Simulation summary

crystal  symmetry  case  functional  ionization potential (IP) [eV]
Sr2CN2F2 (11-20) surface  P-3m1, #164  4.0 Å slab  GAM  4.4